1. PtCuAg₂O₄ [P2/m, no. 10]: r²SCAN formation energy from the elements -0.5 eV per atom
2. Na2CN2 [C2/m]: HSE06 formation energy from the elements -0.5 eV per atom
3. UBeAl [C2/m]: r²SCAN formation energy from the elements 0.0 eV per atom
4. AlTiHf [P6₃/mmc, no. 194]: r²SCAN formation energy from the elements -0.3 eV per atom
5. AgMnF3 [Pmn21]: r2SCAN+U formation energy from the elements -2.2 eV per atom
6. cubic perovskite CaCsCl₃: HSE06 formation energy from the elements -2.4 eV per atom
7. Na₂BeC₂O₆ [P1̄, no. 2]: r2SCAN+rVV10 formation energy from the elements -1.9 eV per atom
8. Sn₂P₂S₆ [Cm, no. 8]: r2SCAN+rVV10 formation energy from the elements -0.4 eV per atom
9. WCuCsSe₄ [P4/n, no. 85]: r2SCAN+rVV10 formation energy from the elements -0.7 eV per atom
10. Be₂Nb [Fd3̄m, no. 227]: PBE formation energy from the elements -0.2 eV per atom [measured: formation enthalpy -61.09 kJ/mol (298.15 K)]
11. La₃Sb₂Te [Immm, no. 71]: r²SCAN formation energy from the elements -1.7 eV per atom
12. HgNa₂GeSe₄ [I4̄, no. 82]: r²SCAN formation energy from the elements -0.7 eV per atom
13. PtMnO₃ [R3̄, no. 148]: r2SCAN+rVV10 formation energy from the elements -1.2 eV per atom
14. YF₃ [Pmmn, no. 59]: r²SCAN formation energy from the elements -4.3 eV per atom [measured: YF3 (Pnma): formation enthalpy -1718.8 kJ/mol (298 K)]
15. PtNbTi₂ [Ama2, no. 40]: r²SCAN formation energy from the elements -0.7 eV per atom
16. Ba2RhNbSe6 [P-3m1]: r2SCAN+rVV10 formation energy from the elements -1.4 eV per atom
17. FeLiF₃ [P1̄, no. 2]: PBE formation energy from the elements -2.3 eV per atom
18. Sr2Bi [I4/mmm]: r²SCAN formation energy from the elements -0.9 eV per atom
19. CrZnO₄ [Cmcm, no. 63]: PBE formation energy from the elements -1.7 eV per atom
20. Li4NbO2F3 [P63/mmc]: r2SCAN+rVV10 formation energy from the elements -3.0 eV per atom
21. BeCuTi [Imma, no. 74]: r²SCAN formation energy from the elements -0.2 eV per atom
22. Au₃Yb₇ [P6₃mc, no. 186]: r²SCAN formation energy from the elements -0.7 eV per atom
23. CoKRb₂F₆ [P4/m, no. 83]: r2SCAN+U formation energy from the elements -2.8 eV per atom
24. alpha-LiSiON: PBE formation energy from the elements -1.8 eV per atom
25. AuLaO₂ [Pnnm, no. 58]: r²SCAN formation energy from the elements -2.2 eV per atom
26. La3Cu3Sb4 [I-43d]: r²SCAN formation energy from the elements -1.0 eV per atom
27. RbLi5Se3 [P-3m1]: r²SCAN formation energy from the elements -1.3 eV per atom
28. Ga₂Pt₃Sr [P6/mmm, no. 191]: r²SCAN formation energy from the elements -0.9 eV per atom
29. Al₂Ge₂O₇ [C2/c, no. 15]: r²SCAN formation energy from the elements -2.5 eV per atom
30. NbRbO₃ [R3m, no. 160]: r2SCAN+U formation energy from the elements -2.8 eV per atom
31. Pa₄C₃ [R3̄m, no. 166]: r²SCAN formation energy from the elements -0.5 eV per atom
32. Sr2Sb2O2Se3 [C2/c]: r²SCAN formation energy from the elements -1.7 eV per atom